Simulation summary

Ta5WSn2 (space group P-4m2) by r2SCAN-L -> energy of formation 0.0 eV per atom
Mg4Zr4Cu3AgIn4 (space group P-43m) by PBEsol -> energy of formation -0.1 eV per atom
orthorhombic Sc6PtCu5 (space group Cmmm) by HSE06 (remark: doubtful: it includes the strain energy of another functional's geometry) -> energy of formation -0.5 eV per atom
MgPbS2 (space group R-3m) by LDA (remark: doubtful: it includes the strain energy of another functional's geometry) -> energy of formation -1.0 eV per atom
monoclinic Cu3AgGa2Al2Te8 (space group C2) by PBEsol -> energy of formation -0.3 eV per atom
gamma-Ba4Ta2O9 (space group P6_3/m) by optB88-vdW (remark: doubtful: it includes the strain energy of another functional's geometry) -> energy of formation -3.4 eV per atom
monoclinic PtNiZn3 (space group C2/c) by LDA (remark: doubtful: it includes the strain energy of another functional's geometry) -> energy of formation -0.4 eV per atom
tetragonal V2MoO6 (space group P4_2/mnm) by HSE06 (remark: doubtful: it includes the strain energy of another functional's geometry) -> energy of formation -2.1 eV per atom
orthorhombic Y2ZrCo2 (space group Immm) by PET-OMat-S (machine-learned potential) -> energy of formation -0.2 eV per atom
tetragonal KAu2AsO4 (space group I-42m) by LDA -> energy of formation -0.9 eV per atom
orthorhombic Sr3PtAl2InSn2 (space group Amm2) by PBEsol -> energy of formation -0.6 eV per atom
monoclinic SrAl2TiO6 (space group C2/c) by MACE-MPA-0 (machine-learned potential) -> energy of formation -3.2 eV per atom
WO3 (space group Pbcn) by PBEsol -> energy of formation -2.2 eV per atom [experiment: WO3 (yellow, P21/c): formation enthalpy -200.8 kcal/mol (298 K)]
orthorhombic Ta4RuRh3Ga2Al2 (space group Imm2) by SevenNet-l3i5 (machine-learned potential) -> energy of formation -0.5 eV per atom
monoclinic InGa3N2As2 (space group Cm) by r2SCAN+D3(BJ) -> energy of formation 0.0 eV per atom
CaCu2As2 (space group P4/nmm) by r2SCAN+SOC (remark: doubtful: it includes the strain energy of another functional's geometry) -> energy of formation -0.6 eV per atom
SrPtZn (space group P63/mmc) by AM05 -> energy of formation -0.6 eV per atom
tetragonal Ta8VCr3Fe4 (space group P4/mmm) by PET-OMat-S (machine-learned potential) -> energy of formation -0.1 eV per atom
monoclinic Bi2In2STe5 (space group P2/m) by r2SCAN+D3(BJ) -> energy of formation -0.3 eV per atom
tetragonal AgTeCl5F (space group I4mm) by r2SCAN -> energy of formation -0.8 eV per atom
monoclinic calcium peroxide (CaO2) (space group C2/c) by WC -> energy of formation -2.2 eV per atom [experiment: CaO2 (CaC2 type, I4/mmm): formation enthalpy -157.5 kcal/mol (298 K)]
monoclinic HfZr3Pt4Al2Bi2 (space group C2) by PET-MAD-S 1.6 (machine-learned potential) -> energy of formation -1.0 eV per atom
monoclinic CdHgSSe (space group Cm) by r2SCAN -> energy of formation -0.5 eV per atom
InGaTe (space group P3m1) by PBEsol -> energy of formation -0.1 eV per atom